{"compound": "beryllonite (sodium beryllium phosphate)", "method": "B3LYP", "remark": "of the electrons alone, at long wavelengths", "refractive index": 1.54, "birefringence": 0.00930, "experiment": "refractive index 1.558 (beryllonite, at 589 nm, monoclinic mineral), size of the birefringence 0.009 (beryllonite, single crystal, at 589 nm)"}
{"compound": "rutile tin(IV) oxide", "method": "HSEsol", "remark": "of the electrons alone, at long wavelengths", "refractive index": 1.97, "birefringence": 0.0917, "experiment": "refractive index 2 (rutile, approximate), size of the birefringence 0.1 (cassiterite, single crystal, at 589 nm)"}
{"compound": "CaWO4", "space_group": "I41/a", "system": "on the r2SCAN structure", "method": "r2SCAN with independent particles and HSE06's gap, at long wavelengths", "refractive index": 1.98, "birefringence": 0.0429, "experiment": "refractive index 1.92 (tetragonal, anisotropic), size of the birefringence 0.017 (scheelite, single crystal, natural gem mineral)"}
{"compound": "spinel CdCr2O4", "space_group": "Fd-3m", "system": "on the r2SCAN+U structure", "method": "r2SCAN+U with independent particles and G0W0's gap, at long wavelengths", "refractive index": 2.15, "birefringence": 0.000}